Calculated properties

compound	symmetry	method	result
BaCu<sub>2</sub>Zn<sub>2</sub>As<sub>3</sub>	Cmcm	r²SCAN	bare plasma frequency ω<sub>pl</sub> 2.71 eV; Fermi-surface rms average of v<sub>F</sub> 4.20 ×10⁵ m/s; figure of merit ρ<sub>0λ</sub> 31.1 ×10⁻¹⁶ Ω m²; lowest Drude plasma frequency 1.93 eV; largest principal plasma frequency 3.18 eV; figure of merit ρλ along the optimal transport axis 25.5 ×10⁻¹⁶ Ω m²
Ca<sub>3</sub>Ga<sub>4</sub>Ge<sub>6</sub>	C2/m	r²SCAN	bare plasma frequency ω<sub>pl</sub> 1.64 eV; Fermi-surface rms average of v<sub>F</sub> 5.04 ×10⁵ m/s; figure of merit ρ<sub>0λ</sub> 100 ×10⁻¹⁶ Ω m²; lowest Drude plasma frequency 0.61 eV; largest principal plasma frequency 2.55 eV; figure of merit ρλ along the optimal transport axis 44.4 ×10⁻¹⁶ Ω m²
NbRhZn2	Pmmn	r²SCAN	bare plasma frequency ω<sub>pl</sub> 3.05 eV; Fermi-surface rms average of v<sub>F</sub> 4.50 ×10⁵ m/s; figure of merit ρ<sub>0λ</sub> 24.9 ×10⁻¹⁶ Ω m²; lowest Drude plasma frequency 2.58 eV; largest principal plasma frequency 3.73 eV; figure of merit ρλ along the optimal transport axis 16.8 ×10⁻¹⁶ Ω m²
GdIrCu	Imma	r²SCAN	bare plasma frequency ω<sub>pl</sub> 3.56 eV; Fermi-surface rms average of v<sub>F</sub> 4.24 ×10⁵ m/s; figure of merit ρ<sub>0λ</sub> 17.4 ×10⁻¹⁶ Ω m²; lowest Drude plasma frequency 3.39 eV; largest principal plasma frequency 3.67 eV; figure of merit ρλ along the optimal transport axis 16.5 ×10⁻¹⁶ Ω m²
niobium(II) sulfide	P-6m2	r²SCAN	bare plasma frequency ω<sub>pl</sub> 6.09 eV; Fermi-surface rms average of v<sub>F</sub> 5.91 ×10⁵ m/s; figure of merit ρ<sub>0λ</sub> 8.23 ×10⁻¹⁶ Ω m²; lowest Drude plasma frequency 5.50 eV; largest principal plasma frequency 7.13 eV; figure of merit ρλ along the optimal transport axis 6.30 ×10⁻¹⁶ Ω m²
Ac<sub>4</sub>Bi<sub>2</sub>N<sub>2</sub>S	C2/m	r2SCAN+rVV10	bare plasma frequency ω<sub>pl</sub> 1.17 eV; Fermi-surface rms average of v<sub>F</sub> 3.05 ×10⁵ m/s; figure of merit ρ<sub>0λ</sub> 120 ×10⁻¹⁶ Ω m²; lowest Drude plasma frequency 0.57 eV; largest principal plasma frequency 1.40 eV; figure of merit ρλ along the optimal transport axis 89.3 ×10⁻¹⁶ Ω m²
Ni<sub>8</sub>In<sub>2</sub>Sb	C2/m	r²SCAN	bare plasma frequency ω<sub>pl</sub> 4.35 eV; Fermi-surface rms average of v<sub>F</sub> 3.34 ×10⁵ m/s; figure of merit ρ<sub>0λ</sub> 9.43 ×10⁻¹⁶ Ω m²; lowest Drude plasma frequency 4.13 eV; largest principal plasma frequency 4.65 eV; figure of merit ρλ along the optimal transport axis 8.79 ×10⁻¹⁶ Ω m²
MgCr2Al10	Cmcm	r²SCAN	bare plasma frequency ω<sub>pl</sub> 2.82 eV; Fermi-surface rms average of v<sub>F</sub> 3.63 ×10⁵ m/s; figure of merit ρ<sub>0λ</sub> 24.9 ×10⁻¹⁶ Ω m²; lowest Drude plasma frequency 2.60 eV; largest principal plasma frequency 3.14 eV; figure of merit ρλ along the optimal transport axis 22.0 ×10⁻¹⁶ Ω m²
Ca<sub>6</sub>As<sub>2</sub>ON	P4/mmm	r²SCAN	bare plasma frequency ω<sub>pl</sub> 2.66 eV; Fermi-surface rms average of v<sub>F</sub> 4.52 ×10⁵ m/s; figure of merit ρ<sub>0λ</sub> 33.1 ×10⁻¹⁶ Ω m²; lowest Drude plasma frequency 2.33 eV; largest principal plasma frequency 2.81 eV; figure of merit ρλ along the optimal transport axis 29.3 ×10⁻¹⁶ Ω m²
CeAgSb<sub>2</sub>	P4/nmm	r2SCAN+rVV10	bare plasma frequency ω<sub>pl</sub> 2.92 eV; Fermi-surface rms average of v<sub>F</sub> 3.32 ×10⁵ m/s; figure of merit ρ<sub>0λ</sub> 28.9 ×10⁻¹⁶ Ω m²; lowest Drude plasma frequency 0.87 eV; largest principal plasma frequency 3.52 eV; figure of merit ρλ along the optimal transport axis 20.7 ×10⁻¹⁶ Ω m²
Y<sub>6</sub>Au<sub>5</sub>	Immm	r²SCAN	bare plasma frequency ω<sub>pl</sub> 3.16 eV; Fermi-surface rms average of v<sub>F</sub> 3.83 ×10⁵ m/s; figure of merit ρ<sub>0λ</sub> 20.4 ×10⁻¹⁶ Ω m²; lowest Drude plasma frequency 2.41 eV; largest principal plasma frequency 3.66 eV; figure of merit ρλ along the optimal transport axis 15.7 ×10⁻¹⁶ Ω m²
HfTcCoSn	F-43m	r²SCAN	bare plasma frequency ω<sub>pl</sub> 0.33 eV; Fermi-surface rms average of v<sub>F</sub> 2.25 ×10⁵ m/s
BaMgZn<sub>2</sub>Ga<sub>2</sub>	P-3m1	r²SCAN	bare plasma frequency ω<sub>pl</sub> 4.60 eV; Fermi-surface rms average of v<sub>F</sub> 6.44 ×10⁵ m/s; figure of merit ρ<sub>0λ</sub> 15.9 ×10⁻¹⁶ Ω m²; lowest Drude plasma frequency 3.84 eV; largest principal plasma frequency 4.94 eV; figure of merit ρλ along the optimal transport axis 14.4 ×10⁻¹⁶ Ω m²
Ce<sub>2</sub>Zn<sub>3</sub>Ge<sub>6</sub>	Cmcm	r²SCAN	bare plasma frequency ω<sub>pl</sub> 2.22 eV; Fermi-surface rms average of v<sub>F</sub> 3.48 ×10⁵ m/s; figure of merit ρ<sub>0λ</sub> 40.8 ×10⁻¹⁶ Ω m²; lowest Drude plasma frequency 1.19 eV; largest principal plasma frequency 2.62 eV; figure of merit ρλ along the optimal transport axis 30.9 ×10⁻¹⁶ Ω m²
LuRh4B4	P42/nmc	r²SCAN	bare plasma frequency ω<sub>pl</sub> 3.79 eV; Fermi-surface rms average of v<sub>F</sub> 3.74 ×10⁵ m/s; figure of merit ρ<sub>0λ</sub> 13.9 ×10⁻¹⁶ Ω m²; lowest Drude plasma frequency 3.47 eV; largest principal plasma frequency 3.94 eV; figure of merit ρλ along the optimal transport axis 13.3 ×10⁻¹⁶ Ω m²
Y<sub>2</sub>Pd<sub>3</sub>	Cmce	r²SCAN	bare plasma frequency ω<sub>pl</sub> 3.08 eV; Fermi-surface rms average of v<sub>F</sub> 3.92 ×10⁵ m/s; figure of merit ρ<sub>0λ</sub> 22.3 ×10⁻¹⁶ Ω m²; lowest Drude plasma frequency 2.90 eV; largest principal plasma frequency 3.26 eV; figure of merit ρλ along the optimal transport axis 20.8 ×10⁻¹⁶ Ω m²
CaY<sub>2</sub>In<sub>3</sub>	P4/mmm	r²SCAN	bare plasma frequency ω<sub>pl</sub> 3.80 eV; Fermi-surface rms average of v<sub>F</sub> 4.92 ×10⁵ m/s; figure of merit ρ<sub>0λ</sub> 20.3 ×10⁻¹⁶ Ω m²; lowest Drude plasma frequency 3.75 eV; largest principal plasma frequency 3.82 eV; figure of merit ρλ along the optimal transport axis 17.9 ×10⁻¹⁶ Ω m²
LaRuBN	P4/nmm	r²SCAN	bare plasma frequency ω<sub>pl</sub> 4.66 eV; Fermi-surface rms average of v<sub>F</sub> 5.14 ×10⁵ m/s; figure of merit ρ<sub>0λ</sub> 12.5 ×10⁻¹⁶ Ω m²; lowest Drude plasma frequency 1.72 eV; largest principal plasma frequency 5.57 eV; figure of merit ρλ along the optimal transport axis 8.79 ×10⁻¹⁶ Ω m²
Ba<sub>8</sub>SrIn<sub>4</sub>N	I4/m	r²SCAN	bare plasma frequency ω<sub>pl</sub> 1.39 eV; Fermi-surface rms average of v<sub>F</sub> 2.15 ×10⁵ m/s; figure of merit ρ<sub>0λ</sub> 64.4 ×10⁻¹⁶ Ω m²; lowest Drude plasma frequency 1.36 eV; largest principal plasma frequency 1.43 eV; figure of merit ρλ along the optimal transport axis 53.5 ×10⁻¹⁶ Ω m²
CeTh<sub>3</sub>Bi<sub>4</sub>	Cmmm	r2SCAN+rVV10	bare plasma frequency ω<sub>pl</sub> 3.60 eV; Fermi-surface rms average of v<sub>F</sub> 4.93 ×10⁵ m/s; figure of merit ρ<sub>0λ</sub> 19.7 ×10⁻¹⁶ Ω m²; lowest Drude plasma frequency 3.56 eV; largest principal plasma frequency 3.64 eV; figure of merit ρλ along the optimal transport axis 19.4 ×10⁻¹⁶ Ω m²
Ru<sub>2</sub>Pt	I4/mmm	r²SCAN	bare plasma frequency ω<sub>pl</sub> 7.72 eV; Fermi-surface rms average of v<sub>F</sub> 6.26 ×10⁵ m/s; figure of merit ρ<sub>0λ</sub> 5.47 ×10⁻¹⁶ Ω m²; lowest Drude plasma frequency 5.80 eV; largest principal plasma frequency 8.52 eV; figure of merit ρλ along the optimal transport axis 4.39 ×10⁻¹⁶ Ω m²
Hf<sub>5</sub>Fe<sub>4</sub>Rh	P4/mmm	r²SCAN	bare plasma frequency ω<sub>pl</sub> 3.41 eV; Fermi-surface rms average of v<sub>F</sub> 4.31 ×10⁵ m/s; figure of merit ρ<sub>0λ</sub> 19.3 ×10⁻¹⁶ Ω m²; lowest Drude plasma frequency 1.61 eV; largest principal plasma frequency 4.02 eV; figure of merit ρλ along the optimal transport axis 14.1 ×10⁻¹⁶ Ω m²
LaGa<sub>3</sub>Ge	Cmcm	r²SCAN	bare plasma frequency ω<sub>pl</sub> 4.95 eV; Fermi-surface rms average of v<sub>F</sub> 7.22 ×10⁵ m/s; figure of merit ρ<sub>0λ</sub> 15.7 ×10⁻¹⁶ Ω m²; lowest Drude plasma frequency 4.42 eV; largest principal plasma frequency 5.80 eV; figure of merit ρλ along the optimal transport axis 11.7 ×10⁻¹⁶ Ω m²
Au<sub>10</sub>Al<sub>2</sub>Bi	Fmmm	r²SCAN	bare plasma frequency ω<sub>pl</sub> 5.13 eV; Fermi-surface rms average of v<sub>F</sub> 7.97 ×10⁵ m/s; figure of merit ρ<sub>0λ</sub> 15.8 ×10⁻¹⁶ Ω m²; lowest Drude plasma frequency 4.52 eV; largest principal plasma frequency 5.51 eV; figure of merit ρλ along the optimal transport axis 13.4 ×10⁻¹⁶ Ω m²